Calculated properties

glassy Si–Li–La–B–O (18.5 at.% Si, 11.9 at.% Li, 7 at.% La, 3.7 at.% B and 58.9 at.% O) / r²SCAN+U with HSE06's shift (remark: a learned potential made the glass) / theoretical optical gap E$_{opt}$ from Tauc extrapolation 6.674 eV / refractive index at a wavelength of 633 nm 1.638
glassy SbSe$_9$ / r²SCAN with HSE06's shift / theoretical optical gap E$_{opt}$ from Tauc extrapolation 1.482 eV / refractive index at a wavelength of 1550 nm 2.724
glassy AsTe (atomic ratio As:Te = 14:86) / r²SCAN with HSE06's shift / theoretical optical gap E$_{opt}$ from Tauc extrapolation 0.782 eV / refractive index at a wavelength of 1550 nm 4.316
glassy SbSe (atomic ratio Sb:Se = 53:47) / r²SCAN with HSE06's shift (remark: a learned potential made the glass; this method failed a lab check: Tauc gap, between like materials) / theoretical optical gap E$_{opt}$ from Tauc extrapolation 0.811 eV
glassy AsSbTe (atomic ratio As:Sb:Te = 5:31:64) / r²SCAN with HSE06's shift (remark: a learned potential made the glass; this method failed a lab check: Tauc gap, between like materials) / theoretical optical gap E$_{opt}$ from Tauc extrapolation 0.629 eV
glassy SbSeS (atomic ratio Sb:Se:S = 37:28:35) / r²SCAN with HSE06's shift / theoretical optical gap E$_{opt}$ from Tauc extrapolation 1.736 eV / refractive index at a wavelength of 1550 nm 2.863
glassy SbTeSe (atomic ratio Sb:Te:Se = 48:35:17) / r²SCAN with HSE06's shift (remark: a learned potential made the glass; this method failed a lab check: Tauc gap, between like materials) / theoretical optical gap E$_{opt}$ from Tauc extrapolation 0.659 eV
amorphous Sb41Ge27Se32 / r²SCAN with HSE06's shift (remark: a learned potential made the glass; this method failed a lab check: Tauc gap, between like materials) / theoretical optical gap E$_{opt}$ from Tauc extrapolation 0.407 eV
glassy Al–La–Si–O (29.1 at.% Al, 6.7 at.% La, 3.5 at.% Si and 60.7 at.% O) / r²SCAN+U with HSE06's shift (remark: a learned potential made the glass) / theoretical optical gap E$_{opt}$ from Tauc extrapolation 6.050 eV / refractive index at a wavelength of 633 nm 1.736
glassy Si–Al–La–Mg–O–N (25.6 at.% Si, 6.2 at.% Al, 3.5 at.% La, 3.5 at.% Mg, 45.3 at.% O and 15.9 at.% N) / r²SCAN+U with HSE06's shift (remark: a learned potential made the glass) / theoretical optical gap E$_{opt}$ from Tauc extrapolation 5.356 eV / refractive index at a wavelength of 633 nm 1.727
glassy InTe (atomic ratio In:Te = 13:87) / r²SCAN with HSE06's shift / theoretical optical gap E$_{opt}$ from Tauc extrapolation 0.749 eV
amorphous Sb48Ge13Ga8Te31 / r²SCAN with HSE06's shift (remark: a learned potential made the glass; this method failed a lab check: Tauc gap, between like materials) / theoretical optical gap E$_{opt}$ from Tauc extrapolation 0.394 eV
glassy GeAsTeSe (atomic ratio Ge:As:Te:Se = 44:26:10:20) / r²SCAN with HSE06's shift (remark: a learned potential made the glass; this method failed a lab check: Tauc gap, between like materials) / theoretical optical gap E$_{opt}$ from Tauc extrapolation 0.529 eV
glassy Al–Si–La–O (21.1 at.% Al, 11.3 at.% Si, 5.3 at.% La and 62.3 at.% O) / r²SCAN+U with HSE06's shift (remark: a learned potential made the glass) / theoretical optical gap E$_{opt}$ from Tauc extrapolation 6.271 eV / refractive index at a wavelength of 633 nm 1.686
amorphous As19Te81 / r²SCAN with HSE06's shift / theoretical optical gap E$_{opt}$ from Tauc extrapolation 0.630 eV
glassy Si–P–La–O (19.6 at.% Si, 8.5 at.% P, 4.6 at.% La and 67.3 at.% O) / r²SCAN+U with HSE06's shift (remark: a learned potential made the glass) / theoretical optical gap E$_{opt}$ from Tauc extrapolation 6.972 eV / refractive index at a wavelength of 633 nm 1.562
glassy GeTe (atomic ratio Ge:Te = 39:61) / r²SCAN with HSE06's shift (remark: a learned potential made the glass; this method failed a lab check: Tauc gap, between like materials) / theoretical optical gap E$_{opt}$ from Tauc extrapolation 0.351 eV
glassy Si–La–O (21.4 at.% Si, 14.3 at.% La and 64.3 at.% O) / r²SCAN+U with HSE06's shift (remark: a learned potential made the glass) / theoretical optical gap E$_{opt}$ from Tauc extrapolation 6.272 eV / refractive index at a wavelength of 633 nm 1.759
Te33S26Se26As15 glass / r²SCAN with HSE06's shift / theoretical optical gap E$_{opt}$ from Tauc extrapolation 1.174 eV / refractive index at a wavelength of 1550 nm 3.039
glassy InSbS (atomic ratio In:Sb:S = 17:9:74) / r²SCAN with HSE06's shift / theoretical optical gap E$_{opt}$ from Tauc extrapolation 2.098 eV / refractive index at a wavelength of 1550 nm 2.355
glassy AsTeS (atomic ratio As:Te:S = 7:20:73) / r²SCAN with HSE06's shift / theoretical optical gap E$_{opt}$ from Tauc extrapolation 1.708 eV / refractive index at a wavelength of 1550 nm 2.430
glassy GeSbTe (atomic ratio Ge:Sb:Te = 39:22:39) / r²SCAN with HSE06's shift (remark: a learned potential made the glass; this method failed a lab check: Tauc gap, between like materials) / theoretical optical gap E$_{opt}$ from Tauc extrapolation 0.385 eV
amorphous Sb5S73Te22 / r²SCAN with HSE06's shift / theoretical optical gap E$_{opt}$ from Tauc extrapolation 1.562 eV / refractive index at a wavelength of 1550 nm 2.526
glassy Si–La–O–N (35.3 at.% Si, 6.7 at.% La, 12.2 at.% O and 45.8 at.% N) / r²SCAN+U with HSE06's shift (remark: a learned potential made the glass) / theoretical optical gap E$_{opt}$ from Tauc extrapolation 4.204 eV / refractive index at a wavelength of 633 nm 2.041
glassy SbSe (atomic ratio Sb:Se = 9:91) / r²SCAN with HSE06's shift / theoretical optical gap E$_{opt}$ from Tauc extrapolation 1.520 eV / refractive index at a wavelength of 1550 nm 2.653
amorphous Sb22Te59Se19 / r²SCAN with HSE06's shift / theoretical optical gap E$_{opt}$ from Tauc extrapolation 0.746 eV
amorphous Ge35Sb32Te33 / r²SCAN with HSE06's shift (remark: a learned potential made the glass; this method failed a lab check: Tauc gap, between like materials) / theoretical optical gap E$_{opt}$ from Tauc extrapolation 0.235 eV
glassy Al–La–Ca–O (32.3 at.% Al, 6.1 at.% La, 2 at.% Ca and 59.6 at.% O) / r²SCAN+U with HSE06's shift (remark: a learned potential made the glass) / theoretical optical gap E$_{opt}$ from Tauc extrapolation 5.828 eV / refractive index at a wavelength of 633 nm 1.752
glassy GeSbTeSe (atomic ratio Ge:Sb:Te:Se = 27:29:36:8) / r²SCAN with HSE06's shift (remark: a learned potential made the glass; this method failed a lab check: Tauc gap, between like materials) / theoretical optical gap E$_{opt}$ from Tauc extrapolation 0.488 eV
glassy Al–Si–La–Hf–O–N (19.7 at.% Al, 7.6 at.% Si, 7.2 at.% La, 5.6 at.% Hf, 46.1 at.% O and 13.8 at.% N) / r²SCAN+U with HSE06's shift (remark: a learned potential made the glass) / theoretical optical gap E$_{opt}$ from Tauc extrapolation 4.730 eV / refractive index at a wavelength of 633 nm 1.923
glassy Bi–La–Nb–O (22.6 at.% Bi, 9.4 at.% La, 5.7 at.% Nb and 62.3 at.% O) / r²SCAN+U with HSE06's shift (remark: a learned potential made the glass) / theoretical optical gap E$_{opt}$ from Tauc extrapolation 3.293 eV / refractive index at a wavelength of 633 nm 2.276
amorphous Sb49Te51 / r²SCAN with HSE06's shift (remark: a learned potential made the glass; this method failed a lab check: Tauc gap, between like materials) / theoretical optical gap E$_{opt}$ from Tauc extrapolation 0.590 eV